Computed values

[r2SCAN with HSE06 band edges] SmBO3 in P-1, Ge on B's site, site 2i at 0.02 0.79 0.24, in the growth that favours it most (remark: further charges may be stable): E_form (EF at midgap) = 1.21 eV
[r2SCAN+U] MnFeO(BO3) in Pnma, (110) slab, a half-occupied layer of O termination above O: surface energy per unit area = 0.86 J/m2
[r2SCAN with HSE06 band edges] hexagonal RbMgF3 in P6_3/mmc, H_i: full width at half maximum of the emission band at 300 K for hole capture at charge -1 = 0.96 eV
[HSE06] ZnInGaO4 (zinc indium gallium oxide) in Cmcm, (001) slab, a half-occupied layer of InO2 termination above ZnGaO2, from the bulk band edges: ionization potential = 6.85 eV
[r²SCAN] Ba0.631Ca0.369O in Fm-3m, random substitutional alloy: mixing energy per atom (ΔE_mix) = 90.0 meV atom⁻¹, interaction parameter Ω = 0.773 eV per shared site, D_calc = 5.24 g/cc, volume expansion relative to Vegard's rule = 1.8 %
[r²SCAN] CoPt3 intermetallic in Pm-3m, (110) slab, CoPt termination above 2 Pt and, on the other side, 2 Pt termination above CoPt: mean specific surface energy = 2.15 J/m2, isotropic part of the mean tensile surface stress = 2.0 N/m
[DD-RSH-CAM] ThNF in R-3m, Th_i (remark: further charges may be stable): trap level Et − Ev (+/0) = 2.89 eV, trap depth Ec − Et (+/0) = 1.04 eV
[r2SCAN with HSE06 band edges] cubic AlN in F-43m, H_i, in the growth that favours it most: formation energy in the +1 charge state with the Fermi level at the valence band maximum = -0.45 eV, formation energy in the 0 charge state with the Fermi level at the valence band maximum = 3.56 eV, formation energy in the -1 charge state with the Fermi level at the valence band maximum = 5.80 eV
[r2SCAN with HSE06 band edges] SrGa2O4 (strontium gallium oxide) in P2_1/c, Vac_O, site 4e at 0.23 0.75 0.29, in the growth that favours it most (remark: further charges may be stable): E_form (EF at midgap) = 0.27 eV
[r²SCAN] ScPdGe (scandium palladium germanide) in P-62m, dilute Ga impurity (remark: it replaces Ge; with a chemical potential of -1.11 eV for the replaced atom): heat of solution with respect to the pure elemental solute = -1.20 eV
[r²SCAN] (101) YNi2B2C surface in I4/mmm, Y termination above Ni: workfunction = 2.56 eV
[r²SCAN] YPdZn2 intermetallic in Cmcm, (021) slab, Y termination above Zn: workfunction = 3.22 eV
[r2SCAN+rVV10 with HSE06 band edges] CsErZnSe3 (cesium erbium zinc selenide) in Cmcm, Al_Zn, in the growth that favours it most (remark: further charges may be stable): E_form (EF at midgap) = 0.03 eV
[r²SCAN] B19 MoIr in Pmma, (101) surface, ending in Mo over Ir: average surface stress (fxx + fyy)/2 (positive in tension) = 1.8 N/m
[r²SCAN] KCu2VS4 in Ama2, (010) surface, ending in S over K, from the bulk band edges: ionization potential = 4.54 eV
[r2SCAN with HSE06 band edges] CaGaO(BO3) in Ccc2, Vac_B: N_unpaired (q = +2) = 1, N_unpaired (q = +1) = 0.00, N_unpaired (q = 0) = 1, N_unpaired (q = -1) = 0.00, N_unpaired (q = -2) = 1, N_unpaired (q = -3) = 0.00
[r2SCAN+rVV10 with HSE06 band edges] HgZn3Te4 (mercury zinc telluride) in Pmn2_1, Al_Zn, site 2a at 0 0.83 0.5, in the growth that favours it most: E_form (EF at midgap) = 0.36 eV
[r2SCAN with HSE06 band edges] BaSi7P10 in P1, La on Ba's site: trap level Et − Ev (+/0) = 1.35 eV, trap depth Ec − Et (+/0) = 0.03 eV
[r2SCAN with HSE06 band edges] NZP-type RbZr2(PO4)3, O_i: N_unpaired (q = +1) = 1, N_unpaired (q = 0) = 0.00, N_unpaired (q = -1) = 1, N_unpaired (q = -2) = 0.00
[r2SCAN+rVV10] (101) C12H24Br2FeN24O6 surface in P-1, H termination above HBr (out of HNBr), C, CH, 2 N (out of HN2), 3 N (out of 4 N) and N and, on the other side, N (out of 4 N) termination above H (out of HN2), C, N (out of HNBr) and H: mean specific surface energy = 0.33 J/m2, isotropic part of the mean tensile surface stress = 0.3 N/m
[r2SCAN+rVV10 with HSE06 band edges] ScSb3Te6 in R-3m, Te_Sb: ZPL energy for electron capture by the 0 charge state = 0.68 eV, reorganization energy for electron capture by the q = 0 defect = 0.47 eV, average phonon energy ⟨ħω⟩ for electron trapping at a defect of charge 0 = 7 meV, Huang–Rhys factor (lower bound) for electron capture in the 0 charge state = 64.9, classical ΔEb for nonradiative electron capture at charge 0 = 0.02 eV
[r²SCAN] LiTbSe2 (lithium terbium selenide) in R-3m, self-trapped hole polaron (remark: no self-trapped carrier was found): polaron stabilization energy = 0.00 eV
[HSE06] low quartz (SiO2), Hf_Si–As_Si pair: association energy (As_Si^+ + Hf_Si^0 ⇌ (As_Si–Hf_Si)^+, > 0 is attractive) = 0.21 eV
[r²SCAN] GdCuO2 (gadolinium copper oxide) in R-3m, (01-15) slab, a half-occupied layer of GdO2 termination above Cu: displacement of surface gadolinium atoms away from the middle of the slab = -0.30 Å
[r²SCAN] (110) ZnSe2O5 surface in C2/c, Se termination above O: average surface stress (fxx + fyy)/2 (positive in tension) = 1.0 N/m
[r2SCAN with HSE06 band edges] yavapaiite-type BaGe(PO4)2 in C2/m, Cl on O's site, site 4i at 0.32 0 0.88, in the growth that favours it most: formation energy in the +1 charge state with the Fermi level at the valence band maximum = -1.73 eV, formation energy in the 0 charge state with the Fermi level at the valence band maximum = 2.76 eV, formation energy in the -1 charge state with the Fermi level at the valence band maximum = 6.83 eV
[r²SCAN] Sc2NiPtC (scandium nickel platinum carbide) in P4/mmm, neutral Vac_Sc, Sc-rich: variation of the total magnetic moment = 0.0 μB
[r²SCAN] Y2IrPtSi4 in Amm2, (011) surface, ending in half a plane of Y over Y, Si and Ir and, on the other side, ending in half a plane of Y over Si and Pt: mean specific surface energy = 1.62 J/m2, isotropic part of the mean tensile surface stress = 1.8 N/m
[r²SCAN] Sc8RhPd2 intermetallic in C2/m, (100) slab, Sc termination above Pd, Sc and Sc: average surface stress (fxx + fyy)/2 (positive in tension) = -0.2 N/m
[r²SCAN] 2H-SrNiO3: calculated smallest direct gap = 1.85 eV
[r2SCAN with HSE06 band edges] BaSr3O4 (barium strontium oxide) in Cmmm, vanadium-on-Sr substitution, site 2b at 0.5 0 0, in the growth that favours it most: formation energy in the +3 charge state with the Fermi level at the valence band maximum = -6.14 eV, formation energy in the +2 charge state with the Fermi level at the valence band maximum = -4.23 eV, formation energy in the +1 charge state with the Fermi level at the valence band maximum = -1.39 eV, formation energy in the 0 charge state with the Fermi level at the valence band maximum = 1.87 eV
[DD-RSH-CAM] sinoite (Si2ON2), Vac_N (remark: further charges may be stable): luminescence band width at 300 K for capture of an electron by the defect with charge +1 = 0.84 eV